- monoclinic Li3Ca2(CN2)2(N3)3 (C2/m): r2SCAN+rVV10 mass density 2.06 g/cm³, formation energy with respect to competing phases 52 meV atom⁻¹, cohesive energy per atom 4.88 eV/atom
- tetragonal CoO2 (I-42d): r2SCAN+U mass density 2.64 g/cm³, formation energy with respect to competing phases 382 meV atom⁻¹
- monoclinic ClO2F (Cm): r2SCAN+rVV10 mass density 2.26 g/cm³, cohesive energy per atom 2.28 eV/atom
- Ag3BO3-II: r²SCAN mass density 6.23 g/cm³, cohesive energy per atom 4.30 eV/atom
- monoclinic Co2O(AsO4) (C2/c): r2SCAN+U mass density 4.87 g/cm³
- triclinic PdCrF6 (P-1): r2SCAN+U mass density 4.72 g/cm³
- tetragonal ScWC2 (I4_1/amd): r²SCAN mass density 9.58 g/cm³, cohesive energy per atom 7.24 eV/atom, total density of states (TDOS) at EF 0.227 per eV per atom
- tetragonal Ru3ZnSi2 (P4/mmm): r²SCAN mass density 9.26 g/cm³, formation energy with respect to competing phases 2 meV atom⁻¹, cohesive energy per atom 5.45 eV/atom, total density of states (TDOS) at EF 0.66 per eV per atom